{"formula": "SnSiO4", "sg": "Pc", "case": "-2% biaxial strain in the (001) plane", "xc": "DFT-LDA", "remark": "doubtful", "orientationally averaged effective hole mass (harmonic average) [mₑ]": 2.477}